DFT results

Within r2SCAN+rVV10, LaIr4Sn3Sb9 (R3) is found to have a modulus of rigidity of 66 GPa and a tensile modulus of 165 GPa.

Within r2SCAN+rVV10, GeSbS3 (R-3) is found to have a modulus of rigidity of 8 GPa and a tensile modulus of 21 GPa.

Within GGA-PBEsol, Hf6OsSb2 (P-62m) is found to have a modulus of rigidity of 63 GPa and a tensile modulus of 164 GPa.

Within r²SCAN, tetragonal CaLaYHfCON2 (P4/nmm) is found to have a modulus of rigidity of 91 GPa and a tensile modulus of 225 GPa.

Within r²SCAN, monoclinic Li2Sc2W3TeO16 (P2) is found to have a modulus of rigidity of 52 GPa and a tensile modulus of 136 GPa.

Sr(HF2)2 (Fddd) was studied in r²SCAN, where its modulus of rigidity equals 16 GPa and its tensile modulus equals 42 GPa.

Within GGA-PBEsol, monoclinic Y2GaSn (P21/m) is found to have a modulus of rigidity of 47 GPa and a tensile modulus of 116 GPa.

Within r²SCAN, cubic Nb3Ir2SnO (Fd-3m) is found to have a modulus of rigidity of 87 GPa and a tensile modulus of 232 GPa.

Within r²SCAN, cubic GeV2O4 (Fd-3m) is found to have a modulus of rigidity of 78 GPa and a tensile modulus of 207 GPa.

Within r2SCAN+U, NiS2O7 (P21/c) is found to have a modulus of rigidity of 25 GPa and a tensile modulus of 55 GPa.

rhombohedral AlSi4C4N (R3m) was studied in r2SCAN+rVV10, where its modulus of rigidity equals 181 GPa and its tensile modulus equals 429 GPa.

Ag2W2O7 (Fd-3m) was studied in r2SCAN+U, where its modulus of rigidity equals 109 GPa and its tensile modulus equals 273 GPa.

rhombohedral tungsten diboride (WB2) (R-3m) was studied in r²SCAN, where its modulus of rigidity equals 257 GPa and its tensile modulus equals 610 GPa.

Within r²SCAN, YCr4Ga8 (I4/mmm) is found to have a modulus of rigidity of 54 GPa and a tensile modulus of 133 GPa.

hexagonal Nb4N5 (P-6m2) was studied in r²SCAN, where its modulus of rigidity equals 180 GPa and its tensile modulus equals 453 GPa.

BaZr4N6 (P2/c) was studied in r²SCAN, where its modulus of rigidity equals 51 GPa and its tensile modulus equals 136 GPa.

monoclinic WMo2Al8 (C2/m) was studied in r²SCAN, where its modulus of rigidity equals 117 GPa and its tensile modulus equals 281 GPa.

Within r²SCAN, Li18Cd11Sn9AsHS39 (P1) is found to have a modulus of rigidity of 15 GPa and a tensile modulus of 40 GPa.

monoclinic NaAc2SbO6 (P21/c) was studied in r²SCAN, where its modulus of rigidity equals 53 GPa and its tensile modulus equals 135 GPa.

Within r2SCAN+U, La8CuNi3O16 (C2/m) is found to have a modulus of rigidity of 54 GPa and a tensile modulus of 144 GPa.

Within r²SCAN, monoclinic Pd5Tl3 (C2/c) is found to have a modulus of rigidity of 33 GPa and a tensile modulus of 90 GPa.

orthorhombic Al3BO6 (Pnma) was studied in r2SCAN+rVV10, where its modulus of rigidity equals 152 GPa and its tensile modulus equals 374 GPa.

rhombohedral CaScS2 (R-3m) was studied in r²SCAN, where its modulus of rigidity equals 57 GPa and its tensile modulus equals 139 GPa.

Within r²SCAN, hexagonal BaMg2Pt3 (P6/mmm) is found to have a modulus of rigidity of 47 GPa and a tensile modulus of 121 GPa.